PaBrCl3 (C2/m) by r²SCAN+rVV10 => nearest neighbours (Pa–Cl) 2.68 Å, nearest neighbours (Pa–Br) 2.82 Å
tetragonal La5GeSe4 (I4/m, No. 87) by r²SCAN+rVV10 => nearest neighbours (La–Ge) 3.01 Å, nearest neighbours (La–Se) 3.06 Å
orthorhombic Sr2CaAg (Cmcm, No. 63) by r2SCAN => nearest neighbours (Ca–Ag) 3.10 Å, nearest neighbours (Sr–Ag) 3.35 Å
SmPd2Si2 (I4/mmm) by r2SCAN => nearest neighbours (Si–Si) 2.35 Å, nearest neighbours (Pd–Si) 2.46 Å, nearest neighbours (Sm–Si) 3.19 Å
orthorhombic LaSb2 (Cmce, No. 64) by r²SCAN+rVV10 => nearest neighbours (Sb–Sb) 2.82 Å, nearest neighbours (La–Sb) 3.20 Å
Y2TiTe4 (C2/m) by r²SCAN+rVV10 => nearest neighbours (Ti–Te) 2.87 Å, nearest neighbours (Y–Te) 3.03 Å
C16H12Cl2N2S3 (C2/c) by r²SCAN+rVV10 => nearest neighbours (C–H) 1.08 Å, nearest neighbours (C–N) 1.31 Å, nearest neighbours (C–C) 1.39 Å, nearest neighbours (C–S) 1.73 Å, nearest neighbours (C–Cl) 1.74 Å
monoclinic C15H14BrN3O4 (P21, No. 4) by r²SCAN+rVV10 => nearest neighbours (H–Br) 2.24 Å